ωB97M-V/SMD//B3LYP-D4 with no outer waters run on [Sn(C2H4NO2)(OH)3(H2O)] in aqueous solution, distorted octahedral, singlet, ligand bound by 1 amine N and 1 carboxyl O; ligand, in any protonation state: glycinate finished: Wiberg bond index (WBI) for Sn–O(carboxyl) = 0.41, Wiberg bond order between tin and the ligand's amine nitrogen = 0.39, lowest Wiberg index between tin and a hydroxo ligand = 0.60, greatest Wiberg bond index from Sn to a hydroxido ligand = 0.63, WBI(Sn–OH₂) = 0.25
ωB97M-V/SMD//B3LYP-D4 with no outer waters run on [Sn(C2H3O2)(OH)3(H2O)2] in aqueous solution, distorted octahedral, singlet, ligand bound by 1 carboxyl O; ligand, in any protonation state: acetate finished: Wiberg bond index (WBI) for Sn–O(carboxyl) = 0.43, lowest Wiberg index between tin and a hydroxo ligand = 0.61, greatest Wiberg bond index from Sn to a hydroxido ligand = 0.62, min. Sn–O(aqua) Wiberg bond order (WBO) = 0.28, largest Sn–O(water) Wiberg bond index = 0.33